At the PBE0 level, PbTiO₃ (P4mm) (remark: doubtful: it includes the strain energy of another functional's geometry) shows an energy relative to the Pm-3m structure of -43.32 meV/atom.

At the WC level, PbZrO3 (Amm2) (remark: doubtful: it includes the strain energy of another functional's geometry) shows an energy relative to the Pm-3m structure of -42.75 meV/atom.

At the rSCAN level, PbHfO₃ (I4/m) (remark: doubtful: it includes the strain energy of another functional's geometry) shows an energy relative to the Pm-3m structure of 40.50 meV/atom.